{"formula": "W3GeSi5", "sg": "Fmm2", "xc": "r²SCAN", "density of states within about 0.4 eV of the Fermi level [states/eV per atom]": 0.113}
{"formula": "ScRhPtIn", "sg": "I-4m2", "xc": "HSE12s", "calculated band gap [eV]": 0.00}
{"formula": "RuSnSe", "case": "slab cut parallel to the (010) plane, thickness: approx. 9 Å, indexing: ordered cell, substitution: S for outermost Se", "xc": "PBEsol", "mean distance to the nearest neighbour [Å]": 2.408, "height between the outermost atoms [Å]": 7.854, "distance from a replaced site to the nearest atom of the rest of the film [Å]": 2.235}
{"formula": "PdNi4AlP", "sg": "P4/mmm", "xc": "HSEsol", "density of states within about 0.4 eV of the Fermi level [states/eV per atom]": 0.133}
{"formula": "LaGa2Al4", "sg": "Cmmm", "case": "(100) surface, 8.5 Å film", "xc": "TM", "density of states within about 0.2 eV of the Fermi level [states/eV per atom]": 0.492}
{"formula": "Ca3Mg4", "sg": "P63/m", "case": "(0001) surface, 8.2 Å film", "xc": "PBEsol", "work function [eV]": 3.32}
{"formula": "Mo3VS6Se2", "sg": "P3m1", "case": "neutral S-on-Se antisite defect (site 1 of 2), 36 atoms per supercell, pure elements as reference", "xc": "r²SCAN", "remark": "doubtful: it includes the strain energy of another functional's geometry", "formation energy [eV]": -0.49}
{"formula": "Ge2N2S", "sg": "Cmc2_1", "xc": "SevenNet-0 (machine-learned potential)", "volume [Å³ per atom]": 16.1}
{"formula": "CsCdInP2", "sg": "C2/m", "case": "P-site Se (3-fold site), 1 of 12 replaced", "xc": "r2SCAN+D4+SOC", "calculated widest gap near the Fermi level [eV]": 0.804, "calculated gap between filled and empty levels [eV]": 0.000}
{"formula": "(110)-oriented Y3ZnGa2 surface", "sg": "P4/mmm", "case": "film thickness 9.9 Å", "xc": "HSE12s", "density of states within about 0.2 eV of the Fermi level [states/eV per atom]": 0.555}
{"formula": "SrAuP", "sg": "Pmmm", "case": "neutral P vacancy, 24-atom cell", "xc": "r²SCAN", "mean outward shift of the defect site's first shell of neighbours [Å]": 0.106, "largest shift of a host atom [Å]": 0.207}
{"formula": "Au2SnBi", "sg": "P-6m2", "case": "Bi-site Pb, 1 of 8 replaced", "xc": "PBEsol", "substitution energy [eV]": -0.01}
{"formula": "ordered AlAs0.25Sb0.75", "sg": "P3m1", "case": "neutral Al-on-As antisite defect, 72-atom host supercell", "xc": "PBEsol", "remark": "doubtful: the moment doesn't fit the electron count, so bands are partly filled on this k-mesh", "net spin moment of the cell [μB]": 1.215, "largest spin moment on one atom [μB]": 0.162}
{"formula": "TiW7", "sg": "P4/mmm", "case": "Ti-site Hf, 1 of 4 replaced", "xc": "GAM", "remark": "doubtful: it includes the strain energy of another functional's geometry", "substitution energy [eV]": 0.62}
{"formula": "CuAs2Se", "sg": "P3m1", "case": "atomically thin sheet, 2-layer", "xc": "rVV10", "cleavage energy [J/m²]": 0.85}
{"formula": "InTiF5", "sg": "Imm2", "case": "(010) surface, 4.5 Å film", "xc": "HSE12", "electron affinity [eV]": 4.32}